Simulation summary

polar o-phase of HfO$_{2}$ (Pca2₁), -2% biaxial strain in the (101) plane of the film by r2SCAN+rVV10 → mean q$_{B}$(Hf) 2.73 e, mean q$_{B}$(O) -1.36 e
tetragonal polymorph of Hf$_{0.5}$Zr$_{0.5}$O$_{2}$ (P42/nmc), film constrained in plane to the (011) net of the polar phase, biaxially strained by -3%, own lowest-energy orientation, alloy modeled by one Hf$_{16}$Zr$_{16}$O$_{64}$ SQS by r2SCAN+rVV10 (remark: the tetragonal cell is distorted, and is tetragonal only on average) → mean q$_{B}$(Hf) 2.72 e, mean q$_{B}$(Zr) 2.69 e, mean q$_{B}$(O) -1.35 e